We ran r²SCAN on NaAgGaF<sub>6</sub> [P4<sub>2</sub>nm, No. 102] and found that its average Bader charge of Na is 0.91 e, its average Bader charge of Ag is 1.32 e, its average Bader charge of Ga is 2.20 e and its average Bader charge of F is -0.74 e.

We ran r²SCAN on Pt2Cu2P [Ccc2] and found that its average Bader charge of Pt is -0.37 e, its average Bader charge of Cu is 0.40 e and its average Bader charge of P is -0.07 e.

We ran r2SCAN+U on Cs<sub>3</sub>In<sub>2</sub>PuBr<sub>9</sub> [C2/m, No. 12] and found that its average Bader charge of Cs is 0.89 e, its average Bader charge of In is 0.93 e, its average Bader charge of Pu is 1.90 e and its average Bader charge of Br is -0.71 e.

When MoFeB [Pnma] is calculated with r²SCAN, the average Bader charge of Mo is 0.77 e, the average Bader charge of Fe is 0.19 e and the average Bader charge of B is -0.96 e.